Relaxed structures from a DFT study of these cases:
- bulk tetragonal (P4mm) PbZr0.5Ti0.5O3; ordered alloy, stress-free
- bulk rock-salt TiN; stress-free
- a shorted capacitor of tetragonal (P4mm) PbZr0.5Ti0.5O3 (001) between TiN(001) electrodes; 17 cation planes thick, ending in (Zr,Ti)O2, ordered alloy, rock-salt TiN strained to fit the film, abrupt single-domain model

They can include metastable forms, forms that only their symmetry keeps from distorting, and reference structures, such as a clean host or a free molecule. Many lattices were held, and may come from another functional. Learned potentials proposed many of the starting structures, and made any amorphous part.

A periodic stack of film and electrode (20 N, 52 O, 16 Pb, 29 Ti and 9 Zr atoms), relaxed in r2SCAN+rVV10 with its third lattice vector free:
126
Lattice="5.6398 0 0 0 5.6398 0 0 0 46.9541" pbc="T T T"
O 1.362 1.458 1.549
O 4.278 1.458 1.549
O 1.362 4.181 1.549
O 4.278 4.181 1.549
Zr 2.82 0 1.868
Ti 0 2.82 1.924
O 0 2.82 3.685
O 2.82 0 3.861
Pb 0 0 4.228
Pb 2.82 2.82 4.228
O 1.362 1.458 5.801
O 4.278 1.458 5.801
O 1.362 4.181 5.801
O 4.278 4.181 5.801
Zr 2.82 0 6.107
Ti 0 2.82 6.174
O 0 2.82 7.934
O 2.82 0 8.102
Pb 0 0 8.472
Pb 2.82 2.82 8.472
O 1.362 1.458 10.044
O 4.278 1.458 10.044
O 1.362 4.181 10.044
O 4.278 4.181 10.044
Zr 2.82 0 10.348
Ti 0 2.82 10.416
O 0 2.82 12.177
O 2.82 0 12.343
Pb 0 0 12.712
Pb 2.82 2.82 12.712
O 1.362 1.458 14.284
O 4.278 1.458 14.284
O 1.362 4.181 14.284
O 4.278 4.181 14.284
Zr 2.82 0 14.584
Ti 0 2.82 14.656
O 0 2.82 16.418
O 2.82 0 16.582
Pb 0 0 16.948
Pb 2.82 2.82 16.948
O 1.362 1.458 18.523
O 4.278 1.458 18.523
O 1.362 4.181 18.523
O 4.278 4.181 18.523
Zr 2.82 0 18.813
Ti 0 2.82 18.894
O 0 2.82 20.659
O 2.82 0 20.815
Pb 0 0 21.179
Pb 2.82 2.82 21.179
O 1.362 1.458 22.761
O 4.278 1.458 22.761
O 1.362 4.181 22.761
O 4.278 4.181 22.761
Zr 2.82 0 23.023
Ti 0 2.82 23.13
O 0 2.82 24.908
O 2.82 0 25.036
Pb 0 0 25.394
Pb 2.82 2.82 25.394
O 1.358 1.462 27.002
O 4.282 1.462 27.002
O 1.358 4.178 27.002
O 4.282 4.178 27.002
Zr 2.82 0 27.201
Ti 0 2.82 27.353
O 2.82 0 29.216
O 0 2.82 29.186
Pb 0 0 29.579
Pb 2.82 2.82 29.579
Zr 2.82 0 31.335
O 1.367 1.453 31.271
O 4.273 1.453 31.271
O 1.367 4.186 31.271
O 4.273 4.186 31.271
Ti 0 2.82 31.42
N 0 0 33.546
N 2.82 0 33.509
Ti 1.404 1.416 33.459
Ti 4.236 1.416 33.459
N 0 2.82 33.46
N 2.82 2.82 33.546
Ti 1.404 4.224 33.459
Ti 4.236 4.224 33.459
Ti 2.82 0 35.542
Ti 0 2.82 35.523
Ti 0 0 35.733
N 1.409 1.411 35.652
N 4.231 1.411 35.652
Ti 2.82 2.82 35.733
N 1.409 4.229 35.652
N 4.231 4.229 35.652
N 0 0 37.832
N 2.82 0 37.791
N 0 2.82 37.778
N 2.82 2.82 37.832
Ti 1.41 1.41 37.856
Ti 4.229 1.41 37.856
Ti 1.41 4.23 37.856
Ti 4.229 4.23 37.856
Ti 0 0 39.931
Ti 2.82 2.82 39.931
N 1.41 1.41 40.013
N 4.23 1.41 40.013
Ti 0 2.82 40.042
N 1.41 4.23 40.013
N 4.23 4.23 40.013
Ti 2.82 0 40.067
N 0 0 42.031
N 2.82 2.82 42.031
Ti 1.404 1.416 42.218
Ti 4.236 1.416 42.218
N 0 2.82 42.223
Ti 1.404 4.223 42.218
Ti 4.236 4.223 42.218
N 2.82 0 42.275
O 1.365 1.454 44.236
O 4.274 1.454 44.236
O 1.365 4.185 44.236
O 4.274 4.185 44.236
Zr 2.82 0 44.607
Ti 0 2.82 44.622
O 0 2.82 46.386
O 2.82 0 46.583
Pb 0 0 46.922
Pb 2.82 2.82 46.922
